{"compound": "rhombohedral La₆TeO₁₂(213̄1) surface", "space_group": "R3̄, No. 148", "method": "DFT-r2SCAN", "ionization energy [eV]": 5.43}
{"compound": "BaLaSiO3N", "space_group": "Pnma", "system": "(101) surface", "method": "DFT-r2SCAN", "ionization energy [eV]": 3.68}
{"compound": "monoclinic Ra₂P₂S₆(110) surface", "space_group": "P2₁/c, No. 14", "method": "r²SCAN+rVV10", "ionization energy [eV]": 5.67}
{"compound": "LuAlO3", "space_group": "Pnma", "system": "(121) surface", "method": "DFT-r2SCAN", "ionization energy [eV]": 6.62}